Calculated properties

α-quartz silicon(IV) oxide (space group P3₂21, trigonal), Cr_Si center, lowest formation energy configuration for each q; r2SCAN (remark: the supercell may bias an open shell's anisotropy; not checked against measurements); slope of the defect formation energy versus biaxial strain in the (001) plane (tensile positive) for charge state 0 -22 meV/%; lowest slope of formation energy vs. tensile strain among defect orientations, uniaxial stress along [100], charge 0 -14 meV/%; highest slope of formation energy vs. tensile strain among defect orientations, uniaxial stress along [100], charge 0 0 meV/%
beta-gallium sesquioxide, Ta_Ga center, lowest formation energy configuration for each q; DD-r2SCAN (remark: the supercell may bias an open shell's anisotropy; not checked against measurements); linear strain dependence of the formation energy under in-plane biaxial tension on (001), defect charge +1, Fermi level pinned at the valence band edge -129 meV/%; rate of change of formation energy with axial tensile strain, stress applied along [100] only, charge +1, electron chemical potential at the valence band maximum -3 meV/%